alpha-Ti (P63/mmc), Ge on Ti's site | RPBE (remark: the same calculation in PBEsol missed its lab check) | relaxation volume -4.8 Å³ | slope of the formation energy with tensile biaxial strain in the (001) plane 47 meV/% | slope of the formation energy with tensile strain under uniaxial stress along [100] 14 meV/%
aqueous-phase [Cu(C4H3O6)(H2O)3]−, square pyramidal, doublet, ligand bound by 1 alcohol O and 1 carboxyl O, protonated at alcohol O; ligand, in any protonation state: L-tartrate | ωB97M-V/SMD//B3LYP-D4 with no outer waters | HOMO energy -8.877 eV | LUMO energy (may be a diffuse state) -0.110 eV | continuum solvation energy -445.9 kJ/mol | dipole moment (about the center of mass) 22.17 D
hexagonal tantalum aluminum carbide (Ta2AlC) (P6_3/mmc, no. 194), bound H–vacancy pair, with the vacancy on the C site, | r2SCAN+rVV10 on rescaled r2SCAN geometries (remark: not checked against measurements) | log10 of the vacancies per host atom needed to trap half of the H (100 °C) -13.3 | log10 of the vacancies per host atom needed to trap half of the H (400 °C) -7.5 | log10 of the vacancies per host atom needed to trap half of the H (800 °C) -4.8
PH3 on amorphous SiO2 with 4.1 OH/nm², not dissociated, surface concentration 0.69E14 cm-2 | RPA@PBEsol//r2SCAN+rVV10 (remark: not checked against measurements; one small patch, and a learned potential made the glass; the surface is metastable, as it has a lower form) | adsorption energy (negative if bound) -0.36 eV
dissociation of adsorbed AlCl4 into adsorbed AlCl3 and Cl on the Al/Co-terminated CoAl(110) surface | rev-vdW-DF2 (remark: this method missed its lab check; a bond is so stretched that an adsorbate may be little more than its pieces; the barrier may be too low, as DFT didn't follow the whole path) | activation barrier from the adsorbed reactant 0.31 eV
O-deficient monoclinic HfO2 (P21/c) with 4.69% of O sites vacant and uncompensated, Hf32O61 supercell, cell shape and volume relaxed to zero stress | DFT-r2SCAN (remark: not checked against measurements) | energy relative to the polar Pca21 phase -49.8 meV per formula unit
SiO2/Si(001) (model 2), O atom (bonded to 2 Si at 1.67 to 1.68 Å with an angle of 142°; 2.9 Å from the defect's centre; 2.0 Å into the Si from the interface) at a regular Si-Si bond with added 2 H (charge 0; 1.3 Å into the Si from the interface) in a stack | PBEsol ΔSCF on HSE06 geometries (remark: atoms' shifts narrowly missed their lab check; one small model of the interface; atoms move off their sites; the named bond stays whole, and another breaks; includes this model's interface dipole) | core-level O 1s binding-energy shift (relative to the mean line inside the amorphous SiO2 without the defect) -1.50 eV | initial-state part of the O 1s shift (relative to the mean line inside the amorphous SiO2 without the defect) 0.16 eV | final-state (screening) part of the O 1s shift (relative to the mean line inside the amorphous SiO2 without the defect) -1.66 eV
free pair of neutral helium and lanthanum atoms, lowest-lying state found, classical elastic scattering, repulsive part of the interaction, He initially at rest, vs. La lab kinetic energy | scalar-relativistic r2SCAN (remark: not checked against measurements) | nuclear stopping cross section (at 3570 eV) 380 eV Å² | nuclear stopping cross section (at 10711 eV) 576 eV Å² | nuclear stopping cross section (at 35704 eV) 763 eV Å² | nuclear stopping cross section (at 107111 eV) 864 eV Å²
gaseous Ni(EtCp)F⁻, anion of: (ethylcyclopentadienyl)fluoronickel | ωB97M-V//ωB97X-D3(BJ) | ground-state spin multiplicity 2
anatase (titanium dioxide), Cu(Ti) center, charge 0, spin 3/2, about C2v symmetry, nucleus: Cu with 6 O at 1.96 to 2.02 Å, part of the defect and with the most spin | DFT-HSE06 (remark: transition-metal guests' couplings missed their lab check; a lower, rearranged state exists; much of the isotropic part may be the PAW potential's error; the orbital term is left out, and may be large) | isotropic ⁶³Cu hyperfine coupling a -198 MHz
the gas-phase reaction As(OtBu)3 + NH3 → As(NH2)(OtBu)2 + tBuOH | PBE0-D3(BJ) (remark: not checked against measurements) | reaction enthalpy at 298 K 22.8 kJ/mol | reaction entropy at 298 K and 1 bar 42 J/(mol K)
gas-phase dissociation Mg(vinyl)2 → Mg(vinyl) + C2H3 | ωB97M-V//ωB97X-D3(BJ) (remark: not checked against measurements) | bond dissociation energy at 0 K 3.15 eV
amorphous HfAl2O5, reaction Al-O + NH3 → Al-NH2 + H-O of one molecule with one Al-O bond, lowest found in a search over such bonds | rev-vdW-DF2 on r2SCAN+rVV10 geometries (remark: the same calculation in r2SCAN+rVV10 missed its lab check on reaction energies; a learned potential made the glass; the search is unsure in glasses with a metal; includes a lasting rearrangement of the glass) | reaction energy (from the free gas and the empty glass, negative if favourable) 0.19 eV
B3-type AlN with Cr at 25% cation-site occupancy, zero stress, one Al36Cr12N48 special quasirandom structure (SQS) | HSE06 on r2SCAN+rVV10 geometries (remark: not checked against measurements; a structure has almost no gap, so the k-mesh may be too coarse; an electronic state is unsure) | energy relative to the wurtzite phase 41.6 meV per formula unit
gas-phase atomization of VI to V + I | B2GP-PLYP-D3(BJ)//ωB97X-D3(BJ) (remark: not checked against measurements; includes a large, rough spin-orbit shift; a ground state's spin is unsure) | bond dissociation energy at 0 K 2.91 eV
clean Cu(111), Cl atom (in CH3Cl2Si; bonded to Si) of reacted SiMeCl3 (split into CH3Cl2Si (on Cu) and Cl (on Cu)), coverage 1.14 × 10¹⁴ cm⁻² | RPBE ΔSCF on r2SCAN+rVV10 geometries (remark: not checked against measurements; other products may be lower) | core-level Cl 2p3/2 binding-energy shift (relative to Cl bonded to Si in gaseous SiMeCl3, after adding the adsorbate-free surface's work function) -2.67 eV
aqueous [Cu(C3H3O4)(H2O)2] complex, distorted T-shaped, singlet, ligand bound by 1 carboxyl O, protonated at carboxyl O; ligand, in any protonation state: malonate | B3LYP-D4/C-PCM with no outer waters | O-H bond length of the most positive H 0.971 Å | zero-point energy 299.9 kJ/mol | coordination number of Cu 3
the gas-phase dissociation InH2(AsH3) → InH2 + AsH3 | r2SCAN-D4//ωB97X-D3(BJ) (remark: not checked against measurements) | bond dissociation energy at 0 K 0.29 eV
cubic boron nitride (F-43m, no. 216), (111) coherent twin boundary, rotational twin, out-of-plane strain of −3%, with the work done against the resulting stress, held constant, included | DFT-r2SCAN (remark: not checked against measurements) | fault energy 160 mJ/m²
HfF4(100), ligand transfer F* + AlCl(CH3)2 → Cl* + AlF(CH3)2, which hands Cl to a top Hf atom (originally bonded to 6 F), 1.52 nm² cell | r2SCAN+rVV10 | Bader charge of the reacting Hf atom at the transition state 2.88 e | Bader charge of the reacting F atom at the transition state -0.85 e | Bader charge of the reacting Al atom at the transition state 2.41 e | Bader charge of the reacting Cl atom at the transition state -0.66 e
gaseous SnH(SiH3), name: hydrido(silyl)tin | ωB97M-V without VV10//ωB97X-D3(BJ) | dipole moment 0.93 D
amorphous HfO2 with 6.7 OH per nm², reaction O-H* + Hf(MeCp)2Me(OMe) → O-Hf(MeCp)2(OMe)* + CH4 (Hf(MeCp)2Me(OMe) = methoxo(methyl)bis(methylcyclopentadienyl)hafnium) at a full inhibitor layer of trimethoxy(propyl)silane (bound by Si(nPr)(OMe)3 + H* → SiC5H13O2* + CH4O; 2.5 per nm²), 1.19 nm² cell, gas at 10 Pa | transition-state theory on optB88-vdW//r2SCAN+rVV10 (remark: not checked against measurements; from a constrained structure, not a true saddle; one patch of a glass that a learned potential made; with estimated vibrations) | log10 of the rate constant of the reaction from the adsorbed state in s⁻¹ (250 °C) -35.5
a-Al2O3 (7.2 OH/nm²), reaction O-H* + SiMe2(tBu)(NMe2) → O-SiMe2(tBu)* + HNMe2 (SiMe2(tBu)(NMe2) = (tert-butyl)(dimethylamino)dimethylsilane), slab cell with a surface area of 1.11 nm² | r2SCAN+rVV10 (remark: one patch of a glass that a learned potential made; the saddle may be that of another motion; the slab has a lower form) | H-N distance at the transition state (a bond that the reaction forms) 1.02 Å | Si-O distance at the transition state (a bond that the reaction forms) 1.96 Å | O-H distance at the transition state (a bond that the reaction breaks) 1.97 Å | Si-N distance at the transition state (a bond that the reaction breaks) 2.12 Å | lower bound on the transition state's imaginary frequency 72 cm-1 | zero-point correction to the transition-state energy (relative to the separated reactants) 0.18 eV
otherwise clean Si(001)-2×1, reaction GaCl2* → GaCl* + Cl* (decomposition of an adsorbed fragment; the group's Cl moves to a surface Si atom that is three or more bonds from its site, and its Ga atom bonds to a surface Si atom that is two bonds from its site) at the two atoms of one dimer (Si-GaCl2 and Si-Cl), 2.36 nm² cell | transition-state theory on RPBE//r2SCAN+rVV10 (remark: r2SCAN+rVV10 missed its lab check on barriers; a lower path may exist; a state with two lone dangling bonds may have a lower, spin-polarized form; the reference surface isn't in its lowest form) | log10 of the rate constant of crossing the barrier in s⁻¹ (from an intermediate, 400 °C) 12.1 | log10 of the rate constant of crossing the barrier in s⁻¹ (from an intermediate, 600 °C) 12.2 | log10 of the rate constant of crossing the barrier in s⁻¹ (from an intermediate, 800 °C) 12.2 | log10 of the rate constant of crossing the barrier in s⁻¹ (from an intermediate, 1000 °C) 12.3
vacant In site with hydrogen introduced, located close to where amorphous Al2O3 meets the (001) face of bixbyite In2O3, in the bixbyite In2O3 region, d = 3.7 Å from interface 1 | DFT-HSE06 (remark: one site in one model; shallow levels aren't counted) | stable charge with the Fermi level at the VBM of bixbyite In2O3 2 e | stable charge with the Fermi level at the CBM of bixbyite In2O3 -2 e
acetylacetone (enol) adsorbed on bare InP(110), coverage 0.68 per nm², intact | r2SCAN+rVV10 (remark: this method missed its lab check) | adsorption energy (negative if bound) -1.13 eV
PbZrO3 (Pbam), interstitial Pd | DD-RSH-CAM (remark: this charge state isn't settled) | distance from the Pd atom to its nearest neighbour, O (charge +4) 1.99 Å | distance from the Pd atom to its nearest neighbour, O (charge +3) 1.98 Å | distance from the Pd atom to its nearest neighbour, O (charge +2) 2.01 Å | distance from the Pd atom to its nearest neighbour, O (charge 0) 2.10 Å | distance from the Pd atom to its nearest neighbour, O (charge -2) 2.32 Å | distance from the Pd atom to its nearest neighbour, O (charge -4) 2.27 Å
a free-standing (101) film of 8 cation layers cut from polar orthorhombic (Pca21) ZrO2, polar axis c, with 1 NH3 taken up on each face per 37 Å² cell | r2SCAN+rVV10 (remark: not checked against measurements; it may have no barrier to the lower form; only metastable) | mean cation Bader charge in cation layer 1 (counted from the polarization's positive face) 2.63 e | mean cation Bader charge in cation layer 2 (counted from the polarization's positive face) 2.66 e | mean cation Bader charge in cation layer 3 (counted from the polarization's positive face) 2.68 e | mean cation Bader charge in cation layer 4 (counted from the polarization's positive face) 2.68 e | mean cation Bader charge in cation layer 5 (counted from the polarization's positive face) 2.68 e | mean cation Bader charge in cation layer 6 (counted from the polarization's positive face) 2.68 e
one extra Mg atom in amorphous SiC:H containing 42% H, q = 0 e, averaged over the simulation cells | DFT-r2SCAN (remark: the glass is a bond-switching model) | net spin moment (at the start of migration) 0 μB | distance from Mg to its nearest atom (at the start of migration) 1.76 Å | strain energy of the glass (at the start of migration) 3.90 eV
gaseous SiH3(nBu), name: butylsilane | binary-encounter-Bethe (BEB) theory on Hartree-Fock orbitals with an ωB97M-V threshold (remark: not checked against measurements) | electron-impact ionization rate coefficient (Maxwellian electrons, kT = 2 eV) 2.1e-16 m³/s | electron-impact ionization rate coefficient (Maxwellian electrons, kT = 3 eV) 2.2e-15 m³/s | electron-impact ionization rate coefficient (Maxwellian electrons, kT = 5 eV) 1.7e-14 m³/s | electron-impact ionization rate coefficient (Maxwellian electrons, kT = 10 eV) 9.8e-14 m³/s
amorphous 1:1:4 indium-gallium-zinc oxide, O atom (bonded to 1 Ga and 3 Zn; 3.17 Å from the defect) at interstitial H (charge -1; as H on metal; nearest metals Zn at 1.7 Å, In at 2.0 Å, Zn at 2.4 Å, Zn at 3.1 Å and Ga at 3.3 Å) | LAK on r2SCAN geometries (remark: such values missed their lab check; a learned potential made the glass; usually not the lowest form at this charge) | quadrupole coupling C_Q of ¹⁷O 2.22 MHz
zincblende silicon carbide, Pd(Si) center | G0W0@r2SCAN + r2SCAN relaxation energies (remark: less sure for a partly filled d or f shell; not converged with the cell's size; not checked against measurements) | transition level above valence band (+2/+1) 0.65 eV